DFT results

Calculations on a lithium interstitial defect in alpha-quartz SiO₂ (charge 0, spin 1/2, about C1 symmetry, nucleus: O with 2 Si at 1.60 to 1.65 Å, 1.65 Å from the atom with the most spin) with r2SCAN on HSE06 geometries (remark: this charge is never the stable one; its structure isn't quite that of the measured centre; in a test radical the isotropic part was over 25% off the all-electron value) yield an isotropic ¹⁷O hyperfine coupling a of -73.3 MHz and an axial ¹⁷O hyperfine coupling b (A∥ = a + 2b) of -3.31 MHz.

Calculations on a defect pair of an oxygen vacancy and magnesium replacing hafnium in monoclinic HfO₂ (charge +1, spin 1/2, on the O site with 3 Hf at a mean 2.08 Å, about C1 symmetry, nucleus: O with 3 Hf at 2.04 to 2.17 Å, 2.58 Å from the atom with the most spin) with r2SCAN on HSE06 geometries (remark: this charge is never the stable one; in a test radical the isotropic part was over 25% off the all-electron value) yield an isotropic ¹⁷O hyperfine coupling a of -20.6 MHz and an axial ¹⁷O hyperfine coupling b (A∥ = a + 2b) of -15.2 MHz.

With PBEsol on HSE06 geometries, we obtain for a defect pair of a native oxygen interstitial and a native oxygen interstitial in alpha-Al₂O₃ (R3̄c, rhombohedral) (charge +1, spin 1/2, about C1 symmetry, nucleus: O with 1 O at 1.33 Å and 2 Al at 1.82 to 2.16 Å, 1.33 Å from the atom with the most spin) an isotropic ¹⁷O hyperfine coupling a of -11.2 MHz, an axial ¹⁷O hyperfine coupling b (A∥ = a + 2b) of -43.8 MHz, a quadrupole coupling eQVzz/h of ¹⁷O of -14.7 MHz and a net spin on the atom (in its Voronoi cell) of 0.239 electrons.